Simulation summary

We ran r2SCAN meta-GGA on CeCr2Si2C [P4/mmm, tetragonal] and found that its mean ε2 over 800–2500 nm (interband only, no Drude term) is 32.

When BaYCo4P4 [P4/mmm, tetragonal] is calculated with r2SCAN meta-GGA, the mean ε2 over 800–2500 nm (interband only, no Drude term) is 26.

When Sr2Cu4SnSb3 [P-4m2, tetragonal] is calculated with r2SCAN meta-GGA, the mean ε2 over 800–2500 nm (interband only, no Drude term) is 23.

We ran r2SCAN meta-GGA on La2IrPtZn [P4/nmm, tetragonal] and found that its mean ε2 over 800–2500 nm (interband only, no Drude term) is 32.